First-principles data

the aqueous half-reaction [MoO3Cl]⁻ + H2O + e⁻ ⇌ [MoO2Cl(OH)2]²⁻; ωB97M-V/C-PCM//B3LYP-D4 with no outer waters and a literature proton hydration energy (remark: the same calculation in ωB97M-V/SMD missed its lab check); standard reduction potential vs. SHE: -0.76 V
amorphous In-Ga oxide (In:Ga = 1:1), O atom (bonded to 4 In at 2.12 to 2.30 Å), defect-free, quenched sample 3; LAK on r2SCAN geometries (remark: such values missed their lab check; a learned potential made the glass); C_Q(¹⁷O): 1.55 MHz
2H-Se2W [P63/mmc], H at an interstitial site next to H at an interstitial site (H_i–H_i), 2H polytype, at the measured lattice, charge 0, Ci but nearly C2h symmetry, local vibrational mode: the highest of 5, mainly a stretch of H-H; r2SCAN meta-GGA; harmonic frequency: 4157 cm^-1; ω_harm (H → D at both defect H sites): 2940 cm^-1
first-formed intermediate in the aqueous reaction of HBr with the InAs model cluster InCl2(H2O)-AsH2 that cleaves the indium–arsenic bond, 3 further explicit waters, etchant at 1 mol/L, its parts already together, a path on which the metal first binds the new group; at this point: with the bond whole and a new group other than water on the metal; B3LYP-D4/C-PCM; distance between the central In and the leaving As: 2.600 Å; In–Br bond distance (new bond): 2.601 Å; ∠(new bond, bond to LG): 124 degrees
tetragonal (P42/nmc) HfO2 co-doped with 6.25 at.% Al and 6.25 at.% Ta (cation basis), on a (001) polar-phase template at -2% epitaxial strain, in its own energetically favored orientation, one Hf28Al2Ta2O64 quasirandom configuration; r2SCAN+rVV10 (remark: not checked against measurements; the tetragonal cell is distorted, and is tetragonal only on average); mean optical dielectric constant: 4.66
the reaction CH3C(CH3)CH3* → CH3C(CH2)CH3* + H* on N-terminated ε-TaN(10-11); rev-vdW-DF2 (remark: not checked against measurements); ΔE of reaction with adsorbates at infinite separation: -1.21 eV
amorphous InGaZnO4 (cooled at 270 K/ps), Ga atom (neighbours O at 1.80, 1.81 and 1.84 Å; H at 1.70 Å; nearest metal Zn at 3.02 Å; 1.7 Å from the defect) at an O vacancy holding one H (charge -1; as H on metal; the missing O was bonded to 1 In, 1 Ga and 2 Zn; nearest metals Ga at 1.9 Å, Zn at 2.1 Å, In at 2.3 Å, Ga at 2.4 Å and Zn at 2.5 Å); HSE06 ΔSCF on r2SCAN geometries (remark: not checked against measurements; a learned potential made the glass; metals trap two of the electrons, and in HSE06 such forms are almost never as stable as charge +1; without the cell's charged background, about 0.2 eV higher per unit of positive charge); Ga 2p core-level shift (CLS) from the mean Ga binding energy in the pristine film: -0.19 eV
breakup of the free diatomic anion GeBr⁻ into Ge⁻ and a neutral bromine atom; ωB97M-V//ωB97X-D3(BJ) (remark: not checked against measurements); ΔE_diss(0 K): 3.59 eV
5-atom Ru cluster on hydroxylated α-Al2O3(0001), with 15.3 bridging OH per nm², best structure from the search, no reaction with the substrate; DFT (PBEsol) (remark: the same calculation in r2SCAN+rVV10 missed its lab check; rests on an intact structure that is metastable against reacting with the surface); E_b = [n E_adatom/slab − E_cluster/slab − (n − 1) E_slab]/n: 3.49 eV; binding energy of one atom to the rest of the adsorbed cluster, relative to an isolated adatom (positive if bound): 4.77 eV
Al-doped Σ13 (431)[-111] symmetric tilt grain boundary in fcc Cu, one solute per 0.98 nm² of boundary area; r2SCAN meta-GGA (remark: this method missed its lab check); E_seg,min (from a bulk Cu substitutional site, negative if bound): -0.17 eV
a bilayer of α-In2Se3 (fourfold side down) on α-In2Se3 (fourfold side up) in AcBbA BcCaB stacking, sites lettered from the bottom, anions in capitals, in an applied vertical field D/ε0, positive upward, atoms held fixed, steps are vacuum above minus below, without the applied field's own drop; r2SCAN+rVV10 (remark: not checked against measurements); ΔV at D/ε_0 = -2 V/nm: -3365.3 mV; ΔV at D/ε_0 = -1 V/nm: -1682.6 mV; ΔV at D/ε_0 = -0.4 V/nm: -673.3 mV; ΔV at D/ε_0 = 0 V/nm: -0.4 mV; ΔV at D/ε_0 = 0.4 V/nm: 672.5 mV; ΔV at D/ε_0 = 1 V/nm: 1680.8 mV
AlMeCl2 adsorbed on hydroxylated monoclinic HfO2(-111), with 2.3 terminal OH and 2.3 bridging OH per nm², undissociated, 0.76 molecules/nm²; rev-vdW-DF2//r2SCAN+rVV10 (remark: not checked against measurements; counts from the monomer, though the vapour can be largely dimers; a bond of the surface opens); E_slab+ads − E_slab − E_ads,free: -2.74 eV
the aqueous oxidation of the Ge-H bond of GeH(SiH3)F-H (a cluster model of SiGe) by HO2⁻, 3 further explicit waters, etchant at 1 mol/L, multistep oxidation; ωB97M-V/SMD//B3LYP-D4 (remark: this method missed its lab check; no saddle was found, so a constrained structure stands in for it); activation free energy from the separated reactants to the first transition state (Ge–O bond formation) at 25 °C: 18.0 kJ mol⁻¹
cluster of 4 copper atoms on the (100) face of silicon (2×1 reconstruction), with one OH and one H coadsorbed on every dimer and all OH lined up on one side of the row; r2SCAN+rVV10 (remark: this method missed its lab check; reactions weren't searched for, so a lower one may exist); energy of a surface-bond-breaking form relative to the ground-state intact form: -0.72 eV
clean Mo(110) surface, reaction MoCl5 → MoCl4* + Cl* at a full inhibitor layer of benzaldehyde (bound by benzaldehyde → C7H5O* + ½ H2; 2.0 per nm²), supercell area 1.54 nm², p_gas = 10 Pa; transition-state theory on optB88-vdW//r2SCAN+rVV10 (remark: not checked against measurements; an upper limit; other bonds change too; the inhibitors move aside, over an unknown barrier; with estimated vibrations); log10 of the net rate per site in s⁻¹ at 250 °C, ignoring competing reactions: 4.1; log10 of the net rate per site in s⁻¹ at 400 °C, ignoring competing reactions: 4.1; log10 of the net rate per site in s⁻¹ at 550 °C, ignoring competing reactions: 4.0
gas-phase dissociation PH2(OMe) → PH2 + OCH3; PBE0-D3(BJ)//ωB97X-D3(BJ) (remark: not checked against measurements); BDE(0 K): 3.16 eV